We ran r2SCAN on HSE06 geometries on the Ge_Si-Si_i complex in Si (charge +1, spin 1/2, about Cs symmetry, nucleus: Si with 3 Si at 2.37 to 2.39 Å and 1 Ge at 2.42 Å, 2.8 Å from the atom with the most spin) (remark: this charge is never the stable one; the isotropic part lacks core polarization) and found that its isotropic ²⁹Si hyperfine parameter A_iso is -91.0 MHz and its axial component b of the ²⁹Si hyperfine tensor (A∥ = a + 2b) is 0.65 MHz. When the aqueous reaction Si(CH3)3(OSiF3) + H3PO4 → Si(OH)(CH3)3 + SiF3(OP(O)(OH)2) (undissociated molecules at 1 mol/L in pure water, no explicit solvent) is calculated with LC-ωPBE-D3(BJ)/SMD//B3LYP-D4 (remark: checked against only a few measurements), the ΔG_rxn at 25 °C is 38.2 kJ/mol. When a Br substitutional on As in cubic AlAs is calculated with DD-RSH-CAM (remark: a charge may not be stable), the zero-phonon line energy E_ZPL for capture of a hole by the defect with charge +1 is 1.70 eV, the structural relaxation energy after a defect of charge +1 captures a hole is 0.47 eV, the mean phonon energy of the q → q + 1 hole-capture transition with q = +1 is 25 meV, the Huang–Rhys factor S (lower bound, hole capture, q = +1) is 18.5, the classical hole capture barrier (q = +1) is 0.80 eV and the peak photon energy emitted if hole capture by the +1 charge state is radiative is 1.23 eV. We ran r2SCAN on r2SCAN+rVV10 geometries on W-site-doped 2H-WSe2 (P63/mmc) with an atomic ratio Nb/(W + Nb) of 3.12% (5.0×10²⁰ cm⁻³) (bulk layered crystal, periodic array of neutral dopants, at the undoped r2SCAN+rVV10 lattice, no spin-orbit coupling) (remark: not checked against measurements) and found that its rigid-band E_V − E_F of the undoped host at the same hole density is 0.258 eV and its N(E_F) of the undoped host with rigid bands at the same hole concentration is 4.2e+21 per eV per cm³. We ran r2SCAN+rVV10 on Hf0.75Zr0.25O2:Sr (3.12 cat%) in the monoclinic P21/c phase with compensating V_O on 1.56% of sites (stress-free, one quasi-random Hf23Zr8SrO63 cell) and found that its monoclinic cell angle is 99.1 ° and its cell volume per cation is 34.69 Å^3. We ran rev-vdW-DF2 on CH3CH2CH adsorbed on Al3Sc(111) exposing both Al and Sc atoms and found that its Bader charge on the adsorbate (net) is -1.36 e, its adsorption-induced work function change at a coverage of one adsorbate per 1.16 nm² is -0.39 eV and its highest harmonic wavenumber of the adsorbate is 3007 cm⁻¹. We ran CCSD(T)//ωB97X-D3(BJ) on the gas-phase ion-pair formation e⁻ + GaCl(OMe) → GaCl⁻ + OCH3⁺ (rearranged) + e⁻ (remark: not checked against measurements) and found that its thermochemical reaction threshold ΔE(0 K) is 8.46 eV. We ran HSE06 at r2SCAN's lattice on a vacancy of Ga next to interstitial H in beta-Ga2O3 [C2/m] (charge -1, at a 4-fold site of Ga, Cs symmetry) and found that its bond length r(H–O) in the defect centre is 0.970 angstrom and its H···O distance from the defect H atom to the nearest acceptor it points toward is 2.171 angstrom. When CO adsorbed on a free monolayer of MoS2 (coverage 0.72 per nm², intact) is calculated with RPA@PBEsol//r2SCAN+rVV10 (remark: not checked against measurements), the adsorption energy, defined as E(adsorbate/surface) − E(surface) − E(free adsorbate) is -0.07 eV. When substitutional Ag at a top-layer Si site of the Si-terminated IrSi(011) surface (axes b < a < c) is calculated with BEEF-vdW on rescaled rev-vdW-DF2 geometries (remark: the same calculation in rev-vdW-DF2 missed its lab check on pure metals; reference state: a whole plane shifted sideways, so it may depend on the slab's size), the segregation energy relative to the equivalent site 4.5 Å below the surface (negative if this site is favored) is -2.01 eV. When the C_Si-O_N complex in β-Si3N4 [P63/m, no. 176] (charge 0, spin 1/2, on the N site with 3 Si at a mean 1.73 Å, about Cs symmetry, nucleus: N with 1 C at 1.44 Å and 2 Si at 1.77 Å, 1.44 Å from the atom with the most spin) is calculated with HSE06, the principal component of A(¹⁴N) with the smallest absolute value is 4.54 MHz, the intermediate-magnitude principal value of the ¹⁴N hyperfine tensor is -6.97 MHz, the largest-magnitude principal value of the ¹⁴N hyperfine tensor is -7.29 MHz and the part of the ¹⁴N hyperfine constant a_iso due to core-electron spin polarization is -2.69 MHz. We ran PBE0-D3(BJ)//ωB97X-D3(BJ) on the gas-phase ion-pair formation e⁻ + MoO(NMe2) → MoO⁺ + NMe2⁻ + e⁻ (remark: not checked against measurements; a ground state's spin is unsure) and found that its thermochemical reaction threshold ΔE(0 K) is 10.75 eV. We ran ωB97M-V//ωB97X-D3(BJ) on the gas-phase dissociative ionization e⁻ + MoCl2(NCMe)2 → MoCl2(NCMe)⁺ (rearranged) + MeCN + 2 e⁻ (NCMe: acetonitrile) (remark: not checked against measurements) and found that its thermochemical reaction threshold ΔE(0 K) is 8.17 eV. We ran LAK on hexagonal YPdAl (r2SCAN structure) and found that its a-axis ρ₀λ figure of merit in the constant-mean-free-path approximation is 18.5 ×10⁻¹⁶ Ω m², its ρ₀λ product along c (constant mean free path approximation) is 8.11 ×10⁻¹⁶ Ω m² and its constant-mean-free-path ρλ (harmonic mean over the three principal axes) is 13.0 ×10⁻¹⁶ Ω m². We ran PBEsol on Al 5-atom cluster on the bare (001) face of tetragonal W2N (β-Mo2N-type) (lowest flat-lying form) (remark: the surface is metastable, as it has a lower form) and found that its shortest Al-Al distance in the cluster is 2.96 angstrom, its shortest interatomic distance to N in the surface is 1.94 angstrom, its Bader net charge on the supported cluster (positive = electron-deficient) is 3.91 e, its cluster net spin magnetic moment from Hirshfeld analysis is 0.0 μ_B and its adhesion energy relative to the free cluster frozen in its supported geometry (positive = bound) is 15.86 eV. When the aqueous conversion of [BiCl2(OH)(H2O)2] (distorted square pyramidal, singlet) to [BiCl2(OH)] (trigonal pyramidal, singlet) (balanced by liquid water) is calculated with LC-ωPBE-D3(BJ)/SMD//B3LYP-D4 with no outer waters (remark: not checked against measurements), the ΔG° at 25 °C is -8.3 kJ/mol.